DFT results

Task: estimate the TASK result for a Si vacancy (V_Si) near the interface of a coherent Si0.5Ge0.5 film on Si(001) (2.0 Å into the Si from interface 1, at a site bonded to 4 Si) (remark: one site in one model; a nearby site is lower; a lower state of another sort isn't counted; the same calculation in HSE06 missed its lab check).
Answer: ε(0/-2) − E_VBM, Si0.5Ge0.5 0.11 eV